formula & symmetry & system & method & remark & formation energy [eV] \\
\hline
MoWS$_3$Se & P3m1 & neutral selenium-on-molybdenum antisite defect (next to 6 S), 36-atom simulation cell, with respect to the elemental phases & MACE-MPA-0+D3(BJ) (machine-learned potential) & - & 5.12 \\
titanium(IV) oxide-II & - & neutral helium interstitial, O-rich limit, 24-atom supercell & PBEsol & - & 1.74 \\
BeGeAsP & Pm & neutral P vacancy (next to 3 Be and 1 Ge), 32-atom cell, from the pure elements & PBE & - & 1.90 \\
iron mononitride & I$\bar{4}$m2 & neutral missing iron atom, +2.4% biaxial (001) strain, 32-atom supercell, Fe-rich conditions & PBEsol & doubtful & 1.60 \\
TiTaRu$_2$ & P4/mmm & neutral titanium-on-tantalum antisite defect, 32-atom simulation cell, with respect to the elemental phases & PET-OMAD-S (machine-learned potential) & - & -0.87 \\
ScGaAl$_2$O$_6$ & R3 & neutral missing scandium atom, 40-atom simulation cell, with respect to the elemental phases & SevenNet-l3i5 (machine-learned potential) & - & 11.94 \\
CdZnSSe & P3m1 & neutral missing selenium atom (next to 4 Cd), 32-atom simulation cell, with respect to the elemental phases & PBE & doubtful & 2.02 \\
ThCr2Si2-type LaPd$_2$As$_2$ & - & neutral missing palladium atom, 25-atom simulation cell, with respect to the elemental phases & PBE & - & 0.53 \\
HfZrSi$_2$O$_8$ & I$\bar{4}$m2 & neutral missing oxygen atom (site 1 of 2), 36-atom simulation cell, with respect to the elemental phases & PBEsol & doubtful: it includes the strain energy of another functional's geometry & 5.93 \\
ordered Mg$_{0.625}$Hg$_{0.375}$ & P6$_3$/mcm & neutral missing magnesium atom (8-fold site), Hg-rich limit, 32-atom supercell & r2SCAN & doubtful & 0.63 \\
PbSnO$_2$ & P4mm & neutral missing tin atom, 32-atom simulation cell, with respect to the elemental phases & rev-vdW-DF2 & - & 3.40 \\
theta-Al2Cu & I4/mcm & neutral H interstitial, 24-atom cell, Al-rich & PBE+D3 & doubtful: it includes the strain energy of another functional's geometry & 0.23 \\
In$_3$Al$_3$PAs$_5$ & Pmm2 & neutral arsenic-on-indium antisite defect (site 2 of 3), 24-atom simulation cell, with respect to the elemental phases & SevenNet-0+D3(BJ) (machine-learned potential) & - & 1.02 \\
Ni$_2$TlS$_2$ & I4/mmm & neutral missing thallium atom, 25-atom simulation cell, with respect to the elemental phases & r2SCAN & - & 0.52 \\
CaZn$_2$P$_2$ & P$\bar{1}$ & neutral missing phosphorus atom, referenced to the elemental phases, 30 atoms per supercell, biaxial ε$_∥$ = +1.5% in (10$\bar{1}$0) & PET-OMAD-S (machine-learned potential) & - & 2.65 \\
ordered Si$_{0.25}$Ge$_{0.75}$O$_2$ & Immm & neutral missing germanium atom (site 1 of 2), 36-atom simulation cell, with respect to the elemental phases & WC & doubtful: it includes the strain energy of another functional's geometry & 10.55 \\